Pd3Si2 [R-3m], -1.2% biaxial strain parallel to (0001) by HSE06 hybrid DFT → volume 14 Å³/atom